First-principles data

Calculations on KBaZnFeO4 [#2] with r²SCAN yield a volume of 16 Å³/atom.

Calculations on CaCuSb [#194] with r²SCAN yield a shear modulus of 39 GPa and a Young's modulus of 96 GPa.

With r²SCAN, we obtain for ZrTi3CrMn3Fe4 [R3m] a volume of 14 Å³/atom.

Calculations on BaHg3Sc2Ru2O12 [#201] with r2SCAN+rVV10 yield a magnetisation with spins free to turn of 0.00 T and a lead of the lowest order, collinear or not, over parallel spins of 88 meV per magnetic atom.

Calculations on Na13Sn4TcO18 [#5] with HSE yield a calculated least direct gap of 1.32 eV and a calculated band gap with spin-orbit coupling of 1.28 eV.

Calculations on Na2MgSc2Te5 [#156] with r2SCAN+rVV10 yield a volume of 28 Å³/atom.

Calculations on Cr6TcOs [Pm-3] with r²SCAN yield a formation energy of 0.2 eV/atom.

With r2SCAN+U, we obtain for Mn2FeF6 [P42/mnm] a largest altermagnetic splitting of 0.26 eV, a mean altermagnetic splitting of 0.056 eV and a lead of the best altermagnetic order over the best other of 6.3 meV per magnetic atom.